Calculated properties

## triclinic As$_{4}$OS$_{3}$·H$_{2}$O in P1, no. 1
r2SCAN+D4 results
volume per atom: 20 Å³/atom

## Ca3Al2As4 in C2/c
r2SCAN results
volume per atom: 24 Å³/atom

## Zr8Fe3Sb in P422
PBE results
E$_{f}$: -0.2 eV per atom

## hexagonal RbPaSe$_{3}$ in P6$_{3}$/mmc, no. 194
r2SCAN+rVV10 results
calculated density: 5.36 g cm⁻³
decomposition energy (negative if stable): 59 meV atom⁻¹
cohesive energy of the solid: 4.65 eV per atom

## trigonal K$_{2}$Fe$_{4}$O$_{7}$ in P-31m, no. 162
PBE results
magnetic moment per atom: 0.0 Bohr magnetons per atom

## Sc5Mg3Ni2Cd2 in F-43m
r2SCAN results
E$_{f}$: -0.3 eV per atom

## orthorhombic MoGa$_{2}$ in Fddd, no. 70
r2SCAN results
magnetic moment per atom: 0.0 Bohr magnetons per atom

## NaLu2HF6 in C2
HSE06 results
calculated energy gap: 6.8 eV

## trigonal Na$_{3}$V$_{3}$O$_{8}$ in P-3m1, no. 164
r2SCAN+U results
volume per atom: 13 Å³/atom

## chalcopyrite ZnSiP2 in I-42d
DD-RSH-CAM with spin-orbit coupling results
calculated energy gap: 2.0 eV
experiment: band gap = 2.13 eV (77 K, pseudodirect or indirect, weak, E perpendicular to c, possibly defect-related, absorption)

## MgNi3 in I4/mmm
r2SCAN results
magnetic moment per atom: 0.4 Bohr magnetons per atom

## orthorhombic BaPdP$_{2}$ in Cmcm, no. 63
PBE results
calculated density: 4.74 g cm⁻³
decomposition energy (negative if stable): 14 meV atom⁻¹
cohesive energy of the solid: 4.00 eV per atom

## orthorhombic Rb$_{3}$AgO$_{2}$ in Ibam, no. 72
r2SCAN+rVV10 results
calculated density: 4.73 g cm⁻³
cohesive energy of the solid: 2.90 eV per atom

## LaRuI in P-3m1
vdW-DF-cx results
volume per atom: 31 Å³/atom

## TeSe2 in P2/m
r2SCAN+D4 results
calculated density: 5.22 g cm⁻³

## rhombohedral PbMgGe$_{2}$O$_{6}$ in R-3, no. 148
r2SCAN+rVV10 results
magnetic moment per atom: 0.0 Bohr magnetons per atom

## InP3 in R-3m
r2SCAN+rVV10 results
shear modulus: 28 GPa
Young's modulus of elasticity: 74 GPa

## monoclinic Cd$_{2}$Al$_{2}$Te$_{5}$ in C2, no. 5
r2SCAN results
volume per atom: 34 Å³/atom

## rhombohedral Cs$_{3}$SbBr$_{6}$ in R-3, no. 148
HSE06 results
calculated minimum vertical gap between the valence and conduction bands: 3.78 eV

## tetragonal MnPt$_{2}$Cu in P4/mmm, no. 123
r2SCAN results
magnetic moment per atom: 0.0 Bohr magnetons per atom

## orthorhombic Tl$_{2}$PbHgSe$_{4}$ in I222, no. 23
r2SCAN+rVV10 results
volume per atom: 26 Å³/atom

## triclinic Ni$_{7}$O$_{8}$ in P-1, no. 2
r2SCAN+U results
calculated density: 6.28 g cm⁻³
decomposition energy (negative if stable): 42 meV atom⁻¹

## hexagonal LuAuSi in P-6m2, no. 187
PBE results
magnetic moment per atom: 0.0 Bohr magnetons per atom

## W2I3Cl3 in P-62m
r2SCAN+U+rVV10 results
E$_{f}$: -0.6 eV per atom